DFT results

white tin (Sn), (001) surface, 11.3 Å film | PBEsol | density of states N(E) averaged over approximately E_F ± 0.4 eV 0.508 states/eV per atom